diffusion of the interstitial C along the coincidence interface of C54 TiSi2(001) with Ti-terminated TiN(111), matched at 7:19 surface cells, rotated by 4.2°, TiN strained by -3.1% and -3.6%, with a the shortest axis and c the longest
functional: DFT (PBEsol)
remark: the same calculation in r2SCAN missed its lab check; an idealized interface; not relaxed in its magnetic state; the interface was relaxed in a higher electronic state
segregation energy from the same defect in bulk TiSi2 (negative if bound): -2.42 eV

amorphous In-Ga-Zn-O (In:Ga:Zn = 1:3:2), random atom, without defects
functional: r2SCAN ΔSCF
remark: not checked against measurements; a learned potential made the glass
core-level Zn 2p binding-energy shift (relative to its element's mean in the defect-free film, mean over 16 sites): -0.04 eV
core-level Zn 2p binding-energy shift (relative to its element's mean in the defect-free film, lowest of 16 sites): -0.44 eV
core-level Zn 2p binding-energy shift (relative to its element's mean in the defect-free film, highest of 16 sites): 0.35 eV
scatter (1σ) of the core-level Zn 2p binding-energy shift (over 16 sites): 0.22 eV
core-level Zn 2p binding-energy shift (relative to its element's mean in the defect-free film, mean over the 9 sites where it's bonded to 4 O): -0.01 eV

elementary step H2* → 2 H* on the Al-terminated (110) surface of Al3Ti bearing 17.1 preadsorbed Al per nm², 1.4 nm² surface supercell
functional: rev-vdW-DF2
remark: not checked against measurements
reaction energy (each species adsorbed separately): 0.15 eV

tantalum monoarsenide (I4_1md, #109), freestanding 0.59-nm-thick (001)-oriented thin film, non-symmetric slab, 4 layers of atoms, tantalum-terminated upper face decorated with ordered fluorine adatoms (8.4 nm⁻²), at 300 K, current parallel to the more resistive <100> axis in the film plane
functional: RPBE on rescaled r2SCAN geometries
remark: not checked against measurements
ballistic conductance per width: 3.21 G₀/nm
ballistic conductance per cross-sectional area: 0.420 ×10¹⁵ S/m²
ratio to the bulk's ballistic conductance per area: 10.4
ratio to the bulk's conductivity (at the same constant relaxation time): 6.34
ratio to the clean film's ballistic conductance (along the same crystal direction): 0.961

amorphous In-Ga-Zn oxide (In:Ga:Zn = 1:2:1), In atom (bonded to 6 O; 2.63 Å from the defect) at an O vacancy with one H 3.5 Å away (charge -1; as H on metal; the missing O was bonded to 1 In and 2 Ga; the metals nearest to the vacant site are In at 1.5 Å, Ga at 1.7 Å, In at 2.6 Å, Ga at 2.9 Å and Ga at 3.2 Å)
functional: HSE06 on r2SCAN geometries
remark: such values missed their lab check, which had only other elements; a learned potential made the glass; metals trap two of the electrons, and in HSE06 such forms are almost never as stable as charge +1; the sign means little, as η is near 1
quadrupole coupling C_Q of ¹¹⁵In: 257 MHz

monolayer WSe2 supported by a polar CuBiP2Se6 monolayer, 2×2 WSe2 overlayer on the face opposite Cu of a 1×1 polar layer strained to match it, polarization directed away from the overlayer
functional: HSE06 on r2SCAN+rVV10 geometries
remark: not checked against measurements
valence band offset (WSe2's edge minus the polar layer's): 0.866 eV
valence band edge of WSe2 relative to the vacuum below the polar layer: -5.223 eV
conduction band offset (WSe2's edge minus the polar layer's): 0.681 eV
conduction band edge of WSe2 relative to the vacuum below the polar layer: -3.188 eV

product complex of the gas-phase protolysis Cu(dmap)2 + HCOOH → Cu(HCOO)(dmap) + Hdmap, doublet; Hdmap: 1-dimethylamino-2-propanol, dmap: 1-dimethylamino-2-propoxide
functional: ωB97M-V//ωB97X-D3(BJ)
remark: not checked against measurements
enthalpy at 298 K relative to the separated reactants: -109.7 kJ/mol

AlN(10-10) surface with each top-layer Al capped by one NH2 and each top-layer N by one H, band of the N-H stretch of hydrogen-bonded NH2 bonded to Al (one mode per cell) at the reacting site before the step N-H* + N-Hf(NH2)3* → (N)2Hf(NH2)2* + NH3 (earlier: HfCl4 binds at N-H and loses Cl as HCl, then NH3 replaces the grafted group's Cl with NH2, releasing HCl (three times)), 0.9 nm² supercell
functional: rev-vdW-DF2
mean length of the stretching bonds: 1.030 Å

gaseous MoCl5(NiPr2), name: pentachloro(diisopropylamido)molybdenum
functional: PBE0-D3(BJ)//ωB97X-D3(BJ)
remark: not checked against measurements
vertical ionization energy: 8.51 eV
vertical electron affinity: 3.51 eV
adiabatic electron affinity: 4.13 eV
anion vertical detachment energy: 4.26 eV

gas-phase silylation ScCp2Cl + SiH4 → Sc(SiH3)CpCl + CpH
functional: PW6B95-D3(BJ)//ωB97X-D3(BJ)
remark: not checked against measurements
reaction enthalpy at 298 K: 221.3 kJ/mol

magnesium monoxide, C substitutional on O, charge +4, C3v symmetry, atom: the defect's C, with 3 O and 4 Mg as neighbours
functional: DFT (r2SCAN)
single-atom (Einstein) wavenumber (stiffest axis, with all other atoms held): 849 cm-1
single-atom (Einstein) wavenumber (middle axis, with all other atoms held): 735 cm-1
single-atom (Einstein) wavenumber (softest axis, with all other atoms held): 734 cm-1

one copper atom incorporated substitutionally on the tantalum sublattice 0.9 Å beneath the epsilon-TaN(10-11) surface terminated by nitrogen
functional: rev-vdW-DF2
distance from Cu to the nearest Ta: 2.66 Å